DFT results

The (110) surface of MgWO₄ (I4₁/amd) (9.5 Å film) was studied in GGA-PBEsol, where its mean distance to the nearest neighbour equals 1.836 Å, its distance between the film's outermost nuclei equals 9.007 Å and its shortest distance between two atoms equals 1.792 Å.